Calculated properties

adsorbed HCO on Mo(110) with preadsorbed (CH$_3$)$_3$CN at 1.7 per nm², surface cell area 1.75 nm² / r2SCAN+rVV10//rev-vdW-DF2 (remark: the same calculation in rev-vdW-DF2 missed its lab check on clean surfaces) / formation energy (gas-phase references: CH$_4$, H$_2$O, H$_2$) 0.15 eV
O-site Cl dopant in low-density a-InGaZnO$_4$ (5.24 g/cc), where the host O had bonds of 1.82 Å to Ga and 2.15 and 2.19 Å to In, Fermi level at the bottom of the conduction band, with respect to 1/2 Cl$_2$ and 1/2 O$_2$ / DD-PBE0 (remark: a learned potential made the glass; not checked against measurements; one site in one model; includes a lasting rearrangement of the glass) / E^f (q = -1) 1.93 eV
Ru(CH$_3$C(CH$_2$)CH$_3$)Cl(CO)$_3$ on Al-terminated RuAl(100) / rev-vdW-DF2 (remark: this method missed its lab check) / formation energy relative to Ru(s), CH$_4$(g), H$_2$O(g), HCl(g) and H$_2$(g) 5.90 eV
CH$_3$N(C)CH(O)CHN(C)CH$_3$_ads on cobalt (0001) / RPBE//rev-vdW-DF2 (remark: the same calculation in rev-vdW-DF2 missed its lab check) / formation energy relative to CH$_4$(g), NH$_3$(g), H$_2$O(g) and H$_2$(g) 10.91 eV
atomic H on the Si-terminated MoSi$_2$(112) surface (tetragonal phase) / rev-vdW-DF2 (remark: this method missed its lab check) / formation energy E$_f$ with respect to gaseous H$_2$ -0.52 eV
interstitial O in amorphous In-Ga oxide (In:Ga = 1:2), at a site where it rests at charge 0 as a peroxide ion, with O bonded to Ga at 1.82 Å, and O bonded to Ga at 1.81 Å, Ga at 2.22 Å, Fermi level at the conduction band minimum, against ½O2 / HSE06 (remark: a learned potential made the glass; not checked against measurements, and a related check on crystals missed; a single hole may be bound too weakly; one site in one model; includes a lasting rearrangement of the glass; a lower form of another sort isn't counted) / E^f (q = -1) 0.45 eV
amorphous indium zinc oxide (In:Zn = 5:1 in atomic ratio) with interstitial oxygen, at a site where it rests at charge 0 as a peroxide ion, with O bonded to In at 2.13 Å, In at 2.21 Å, and O bonded to In at 2.14 Å, In at 2.33 Å, In at 2.63 Å, Fermi level at the conduction band minimum, against ½O2 / DD-PBE0 (remark: a learned potential made the glass; not checked against measurements, and a related check on crystals missed; a single hole may be bound too weakly; one site in one model) / E^f (q = -1) 0.78 eV
O-site Cl dopant in amorphous InGaZnO (In/Ga/Zn = 5/1/6), where the host O had bonds of 1.84 Å to Ga and 2.06 and 2.16 Å to In, Fermi level at the bottom of the conduction band, with respect to 1/2 Cl$_2$ and 1/2 O$_2$ / HISS (remark: a learned potential made the glass; not checked against measurements; one site in one model) / E^f (q = +1) 2.35 eV
CH$_2$CC/RhSi(011) (MnP-type, Si-terminated, axes b < a < c) / optB88-vdW//rev-vdW-DF2 (remark: the same calculation in rev-vdW-DF2 missed its lab check) / reaction energy of formation from gaseous CH$_4$ and gaseous H$_2$ 4.73 eV
peroxide-type STH defect (q = +2) in a-InGaZnO (In/Ga/Zn = 1/4/1), in the few-Å vicinity of a VBM O atom, initially threefold coordinated (Ga 1.83 Å, Ga 1.84 Å, Zn 1.96 Å), electron chemical potential at the CBM, w.r.t. the pristine film / HSE06 (relaxed in HSE06) (remark: a learned potential made the glass; not checked against measurements, and a related check on crystals missed; one site in one model) / E^f (q = +2) 3.86 eV
Al(N(CH3)3) adsorbed on Ir(111) / RPBE//rev-vdW-DF2 (remark: the same calculation in rev-vdW-DF2 missed its lab check) / reaction energy to form it from solid aluminum and gaseous CH$_4$, NH$_3$ and H$_2$ 1.02 eV
Ru(chd)(CO)2 adsorbed on Ru(10-15), chd: 1,3-cyclohexadiene / RPBE//rev-vdW-DF2 (remark: the same calculation in rev-vdW-DF2 missed its lab check; some starts fell apart, so it may be short-lived) / reaction energy to form it from solid ruthenium and gaseous CH$_4$, H$_2$O and H$_2$ 8.85 eV